[r2SCAN] β-silicon carbide, gold atom occupying a silicon lattice site (AuSi), total magnetic moment 1 μB for q = +2 and 2 μB for q = +1 (remark: one charge would lose its carrier to a band): configuration-coordinate difference ΔQ between the q = +2 and q = +1 equilibrium geometries = 0.55 amu^½ Å, largest atom displacement on changing charge state, +2/+1 = 0.04 Å
[RPBE on r²SCAN+rVV10 geometries] shorted capacitor of tetragonal (P4mm) BaTiO3 (001) on SrO-ended SrRuO3(001) and under TiN(001), 17 cation planes thick, ending in TiO2, cubic perovskite SrRuO3 and rock-salt TiN strained to fit the film, abrupt single-domain model, polarized away from the top interface (remark: not checked against measurements; the top electrode is strained by up to 6.1%; sensitive to the k-mesh; sensitive to spin; a band edge is near the Fermi level in r2SCAN+rVV10, so carriers may spill into the film): out-of-plane electric field in the film (negative when opposite to the polarization) = -0.1 MV/cm
[r2SCAN] titanium disilicide (space group Cmcm, No. 63), unsupported 1.07-nm-thick nanosheet with (001) faces, made, 6-layer slab at 300 K, current in the [100] direction, from site projections within atomic spheres: fraction of the ballistic conductance carried by layer 1 from the top (Ti/Si) = 18.5 %, fraction of the ballistic conductance carried by layer 2 from the top (Ti/Si) = 15.3 %, fraction of the ballistic conductance carried by layer 3 from the top (Ti/Si) = 16.2 %
[r²SCAN+rVV10] layered hexagonal ZnO with Y donors on 8.33% of the cation sublattice and compensating metal-site vacancies on 4.17% of it, flat layers imposed, zero stress, one Zn42Y4O48 special quasirandom structure (SQS) (remark: not checked against measurements): lattice parameter a = 3.450 Å, c-axis lattice parameter = 4.467 Å
[HISS] one F atom replacing one O atom in amorphous In-Ga-Zn oxide (In:Ga:Zn atomic ratio 1:1:2), O site originally coordinated by Zn (1.97 Å) and three In (2.12, 2.17, 2.30 Å), EF at the CBM, referenced to ½F2 and ½O2 (remark: a learned potential made the glass; not checked against measurements; one site in one model): defect formation energy, q = +1 = -0.19 eV
[RPBE] Cl substituting for Si at the coincidence interface of tetragonal MoSi2(110) with N-terminated WC-type TaN(0001), one solute atom per 0.71 nm², matched at 4:9 surface cells, rotated by 0.1°, TaN strained by 2.8% and 2.5% (remark: not checked against measurements; an idealized interface, with no sites tried inside the TaN): min E_seg vs. substitutional solute in bulk MoSi2 (E_seg < 0: segregation favored) = -2.57 eV
[HSE06] α-Al₂O₃ (space group No. 167), bismuth substitutional on aluminum, spin state with total moment 0 μB for defect charge 0 and 1 μB for defect charge -1 (remark: such barriers missed their lab check, and real ones can be far lower): height of the crossing point above the initial-state minimum in the configuration coordinate diagram, electron capture at q = 0 = 0.04 eV, Marcus barrier for conduction-band electron capture by the 0 charge state = 0.04 eV
[r2SCAN] amorphous indium zinc oxide with an atomic In:Zn ratio of 2:1, In atom (bonded to 5 O; 3.74 Å from the defect) at an O vacancy holding one H (charge +1; as H on metal; the missing O was bonded to 4 In; nearest metals In at 1.9 Å, In at 2.4 Å, In at 2.4 Å, In at 2.8 Å and Zn at 3.5 Å) (remark: not checked against measurements; a learned potential made the glass; without the cell's charged background, about 0.2 eV higher per unit of positive charge; with the core hole its sign may differ): In 1s XPS binding energy shift (initial-state approximation) referenced to the mean of all In sites in the defect-free film = 0.34 eV, defect-induced initial-state shift in the In 1s binding energy of the same atom = -0.03 eV
[r²SCAN+rVV10] zinc-blende cadmium telluride, aluminum interstitial defect (Al_i) (remark: the guest may have taken a host atom's site): QTAIM charge of the Al atom with the defect in the +2 charge state = 1.96 e, QTAIM charge of the Al atom with the defect in the +1 charge state = 1.88 e
[r2SCAN] amorphous InGaZnO4 (cooled at 3 K/ps), O atom (bonded to 1 In, 1 Ga and 2 Zn; 2.82 Å from the defect) (the higher in coupling of 2 such) at an O vacancy with one H 3.7 Å away (charge -1; as H on metal; the missing O was bonded to 1 In, 1 Ga and 2 Zn; the metals nearest to the vacant site are Ga at 1.2 Å, Ga at 1.7 Å, Ga at 2.8 Å, Zn at 3.0 Å and In at 3.3 Å) (remark: such values missed their lab check; a learned potential made the glass; it may ionize in a larger cell; metals trap two of the electrons, and in HSE06 such forms are almost never as stable as charge +1): ¹⁷O quadrupole coupling C_Q (eQV_zz/h) = 3.62 MHz, EFG tensor asymmetry = 0.11
[r2SCAN] wurtzite AlN with Be on 8.33% of the cation sites and Hf on 8.33% of the cation sites, stress-free, one quasi-random Al40Be4Hf4N48 cell, uniform polarization reversal through the layered hexagonal structure (remark: not checked against measurements): polarisation switching barrier = 184.1 meV per formula unit, total energy change on polarization reversal with the dopant configuration frozen = -5.3 meV per formula unit, switched charge density along c divided by two (Ps) = 126.7 μC/cm2
[optB88-vdW//rev-vdW-DF2] loss of one Cl atom from adsorbed MoO2Cl2 to the Mo(110) surface, leaving MoO2Cl* and Cl*, at an aluminum precoverage of 14.3 atoms per nm², surface cell area 1.12 nm² (remark: the same calculation in rev-vdW-DF2 missed its lab check on clean surfaces' barriers): ETS relative to the gas-phase reactant = -3.54 eV, TS energy shift, covered minus clean surface, gas-referenced = 0.93 eV
[r2SCAN] germanium telluride (space group R3m, No. 160), polar rhombohedral phase, resolved shear on (0001) in [-12-10], other stresses zero (remark: past the peak, where the crystal may have given way): Cauchy shear stress at 6.1% shear strain = 0.75 GPa
[r²SCAN on HSE06 geometries] bixbyite indium oxide (space group Ia-3, No. 206), aluminum atom occupying an indium lattice site next to a zinc atom occupying an indium lattice site (AlIn–ZnIn), charge 0, spin 1/2, on the In site with 6 O at a mean 2.18 Å and the In site with 6 O at a mean 2.19 Å, about C1 symmetry, nucleus: In with 6 O at 2.12 to 2.24 Å, 2.24 Å from the atom with the most spin (remark: a lower, rearranged state exists; the isotropic part lacks core polarization): ¹¹⁵In isotropic hyperfine constant = -99.4 MHz, axial component of the ¹¹⁵In hyperfine tensor, (A∥ − a_iso)/2 = -2.75 MHz
[r2SCAN] interstitial O near the a-Al2O3/a-InGaZn4O7 interface, 0.1 Å from interface 1 on the amorphous Al2O3 side, bonded to 2 O when charged +2 and to 2 Al + 3 Zn when charged -2, EF at the valence-band top of amorphous InGaZn4O7, relative to molecular O2 (remark: one site in one model; its depth differs with its charge; not checked against measurements): formation energy (q = +1) = 1.36 eV
[transition-state theory with Eckart tunneling on PW6B95-D3(BJ)//ωB97X-D3(BJ)] gas-phase abstraction Cu(P(CH3)3)(acac) + H → Cu(P(CH2)(CH3)2)(acac) + H2, acac: acetylacetonate (remark: not checked against measurements): decadic logarithm of the reaction rate constant in cm³ per molecule per second at 100 °C in the high-pressure limit = -13.7, decadic logarithm of the reaction rate constant in cm³ per molecule per second at 200 °C in the high-pressure limit = -13.1, decadic logarithm of the reaction rate constant in cm³ per molecule per second at 300 °C in the high-pressure limit = -12.7, decadic logarithm of the reaction rate constant in cm³ per molecule per second at 400 °C in the high-pressure limit = -12.3